Computed values

In the lab, unstrained ZnO (zinc blende, F-43m) shows a band gap of 3.27 eV. We ran PBE0@PBE on zinc oxide (F-43m) (-2% uniaxial deformation along [001]) and found that its theoretical E_g^dir is 3.136 eV.
When ZnK4As2 (R-3m) is calculated with HSE06@PBE, the theoretical E_g^dir is 1.456 eV.